DFT results

Formula, Symmetry, Case, Theory, Remark, Result, experiment
HfPd4Al3, R-3m, "Zr substituting for Hf, 1 in 4", PET-OMAD-S (machine-learned potential), -, substitutional energy 0.0 eV, -
BaNiSi, P4/nmm, -, WC, -, calculated E_gap 0.0 eV, -
Bi1 Ir1 Sc1, "F4̄3m, #216", -, GGA-PBEsol, -, bulk elastic modulus 120 GPa, -
Ge1 Hf1 O8 Sn2, "Cm, #8", "neutral hafnium self-interstitial, 36-atom cell, from the pure elements", r²SCAN, -, defect formation energy -4.4 eV, -
Ru3Ir2Co, P-3m1, "Pt substituting for Ir, 25% Pt", PBEsol+DMFT, -, long-time d-shell moment in the paramagnet (maximum over sites) 0.613 Bohr magnetons; largest equal-time local magnetic moment of any d shell 1.627 Bohr magnetons, -
N5 Ta1 Ti2 W2, "P3m1, #156", "carbon replacing nitrogen (next to 3 Ta and 3 Ti), 1 in 20", r²SCAN, -, substitutional energy 1.9 eV, -
SiO2, P1, "Sn substituting for Si (site 1 of 4), 1 in 16", HSE, doubtful: it includes the strain energy of another functional's geometry, substitutional energy 5.0 eV, -
Nb1 O4 V1, "P2/c, #13", "(001) surface plane, 5.0 Å film", PBEsol+DMFT, -, long-time d-shell moment in the paramagnet (maximum over sites) 1.925 Bohr magnetons; largest equal-time local magnetic moment of any d shell 2.143 Bohr magnetons, -
Cs2 Te3, "Immm, #71", "(100) surface plane, 8.8 Å film", HSE, -, calculated E_gap 1.3 eV, -
Ba4 Ca1 F10, "I4/m, #87", "(101) surface plane, 10.2 Å film", r²SCAN, -, electron affinity (EA) 0.8 eV, -
Ni1 Ru1 Si2 Ta2, "R3m, #160", "(112̄0) surface plane, 4.1 Å film", HSE, -, calculated E_gap 0.2 eV, -
MgCd7S8, P3m1, "Ag substituting for Cd (site 2 of 3), 1 in 14", HSE, "doubtful: a hybrid seldom loses a moment, so this one has probably kept a false state from its start", calculated widest gap in the density of states around EF 2.121 eV; calculated gap between the highest occupied and lowest unoccupied levels 0.000 eV; total magnetic moment per cell 0.000 Bohr magnetons; largest atomic spin magnetic moment 0.000 Bohr magnetons, -
D022 NbAl₃, -, "palladium replacing niobium, 1 in 9", vdW-DF2, -, substitutional energy 0.8 eV, -
Ag1 Cs1 S3 Te1, "P2₁/c, #14", "magnesium replacing silver, 1 in 4", r²SCAN, doubtful, total magnetic moment per cell 1 Bohr magnetons, -
Au1 In8, "I4/mmm, #139", -, HSE, doubtful: it includes the strain energy of another functional's geometry, E_f 0.0 eV atom⁻¹, -
S4 Ta1 W1, "R3m, #160", -, HSE06+D3(BJ), -, N(E) within ~0.4 eV of EF 0.289 states/eV per atom, -
L21 MnCo₂Sn, -, -, LDA, -, N(E) within ~0.4 eV of EF 0.525 states/eV per atom; largest atomic spin magnetic moment 3.027 Bohr magnetons, "ordered moment 3.6 μB (L2_1, for Mn)"
Ge3 Mg2 O6 Sn1, "Cm, #8", -, r2SCANh, -, calculated E_gap 2.7 eV, -
C1 Mg1 Sb1 Sc2, "P4/mmm, #123", -, GGA-PBEsol, -, N(E) within ~0.4 eV of EF 0.465 states/eV per atom, -
In4 Pt1 Sr1, "Cmcm, #63", -, r2SCAN+SOC, -, N(E) within ~0.4 eV of EF 0.354 states/eV per atom, -
Sc3Zn4Sn2, P-62m, -, rMS-RPBEl, -, E_f -0.5 eV atom⁻¹, -
Cu2 S2 Se2 V1, "Cmm2, #35", -, r2SCAN+D3(BJ), -, N(E) within ~0.4 eV of EF 0.636 states/eV per atom; ΔH_mix relative to Cu₂VS₄ (P4̄2m) and Cu₂VSe₄ (P4̄2m) -3.468 meV atom⁻¹, -
Ca4 S5 Sr1, "C2/m, #12", "(100) surface plane, 11.6 Å film", HSE, -, valence band maximum below the vacuum level 5.1 eV, -
Ge1 Sn1, "P4̄m2, #115", -, LDA, -, N(E) within ~0.4 eV of EF 0.100 states/eV per atom, -